| crystal | case | method | remark | result |
|---|---|---|---|---|
| the reaction Ni(CO)4* → Ni(CO)3* + CO* on Al/Ni-terminated NiAl(110) precovered with 10.7 H per nm² | 0.94 nm² cell | rev-vdW-DF2 | the saddle has no imaginary mode on a rigid slab; the layer rearranges into a higher form than its reference, and a lower one may exist | breaking Ni-C bond distance at the TS 3.08 Å; net Bader charge of the adsorbate at the transition state -1.26 e; ZPE(TS) − ZPE(reactant state) -0.02 eV |
| dissociation of Ni(CO)$_{4}$* into Ni(CO)$_{3}$* and CO* on the Si-terminated NiSi$_{2}$(111) slab precovered by N(CH$_{3}$)$_{2}$ at 2.6 per nm² | A = 1.15 nm² | rev-vdW-DF2 | - | breaking Ni-C bond distance at the TS 1.92 Å; TS imaginary mode frequency with a frozen slab (absolute value) 103 cm^-1; net Bader charge of the adsorbate at the transition state -1.49 e; ZPE(TS) − ZPE(reactant state) -0.07 eV |